We ran r2SCAN-D4/SMD//B3LYP-D4 on the aqueous cleavage of the Si-O bond of Si(CH3)2(OH)-OSiH3 (a cluster model of a low-k organosilicate) by HO2⁻ with its O-O bond intact (extra explicit waters: 3, etchant: 1 M, mechanism: associative) (remark: this method missed its lab check; the change with temperature is unreliable) and found that its log10 k (Eyring, per bond, k in s⁻¹, 80 °C, 1 M etchant) is 3.6.
We ran PBE0-D3(BJ)/SMD//B3LYP-D4 on Ge-Si bond oxidation of the SiGe model cluster GeH(SiH3)2-SiH3 by aqueous peroxyacetic acid/HF (3 more explicit waters, c(etchant) = 1 mol/L, etchant preassembled, oxidation in one step) (remark: this method missed its lab check; the change with temperature is unreliable; ωB97M-V's barriers for Ge and SiGe are far above those from measured etch rates) and found that its log10 of the reaction rate per bond in 1/s from the Eyring equation at 80 °C with the preassociated etchant complex at 1 M is -4.0.
We ran ωB97M-V/C-PCM//B3LYP-D4 on the acid hydrolysis of the Si-O bond in Si(OH)2F-OH by aqueous H3O⁺ (extra explicit waters: 3, etchant: 1 M, mechanism: associative) (remark: this method missed its lab check; the change with temperature is unreliable; probably too high, as the hydronium must stay beside the bond) and found that its log10 k (Eyring, per bond, k in s⁻¹, 80 °C, 1 M etchant) is 0.0 and its log10 k (Eyring, per bond, k in s⁻¹, 160 °C, 1 M etchant) is 0.4.
When aqueous acid attack by H3O⁺ on cluster-modeled SiO2 (SiF3-OSiH3) with hydrolytic Si-O bond rupture (without additional explicit water molecules, etchant 1 mol L⁻¹, associative route) is calculated with r2SCAN-D4/SMD//B3LYP-D4 (remark: this method missed its lab check; the change with temperature is unreliable; with so few waters the barrier may be far off), the log10 k (Eyring, per bond, k in s⁻¹, 80 °C, 1 M etchant) is -4.6 and the log10 k (Eyring, per bond, k in s⁻¹, 160 °C, 1 M etchant) is -2.5.
We ran LC-ωPBE-D3(BJ)/SMD//B3LYP-D4 on the aqueous reaction Si(NH2)2NH(SiH2NH)3 (ring cluster model of silicon nitride) + HF2⁻ with Si–N cleavage at Si(NH2)2-NH (extra explicit waters: 3, etchant: 1 M, mechanism: associative) (remark: this method missed its lab check; the change with temperature is unreliable; probably overstates the barrier, as another protonated group would leave first; ωB97M-V's Si-N barriers are far below those from measured etch rates) and found that its log10 k (Eyring, per bond, k in s⁻¹, 80 °C, 1 M etchant) is 4.0.
When the reaction of OH⁻ with Si(C6H5)(OH)2-OSiH3 in water that breaks the Si-O bond (cluster model of a low-k film or silane monolayer) (extra explicit waters: 3, etchant: 1 M, mechanism: associative) is calculated with LC-ωPBE-D3(BJ)/SMD//B3LYP-D4 (remark: this method missed its lab check; the change with temperature is unreliable), the log10 k (Eyring, per bond, k in s⁻¹, 80 °C, 1 M etchant) is 5.5.